First-principles data

LDA predicts that GeBi2Sb2Te7 (P-3m1) ((0001) plane strained biaxially by +1%) has a cell volume per atom of 31.4 Å^3/atom.
HSE06 gives ZrTi3O8 (C222) ((010) plane strained biaxially by +1.5%) a calculated smallest direct gap of 3.537 eV.
LAK predicts that Nb2CN (P4/mmm) (strained +2.25% in shear between [110] and [001]) has a Fermi velocity averaged over the Fermi surface of 7.679 10⁵ m/s, an energy difference ΔE with respect to the unstrained lattice of 2.554 meV atom⁻¹ and a σ_shear of 3.102 GPa.
HSE06@PBE predicts that KNaH2Se2 (Pm) has a calculated smallest direct gap of 3.175 eV.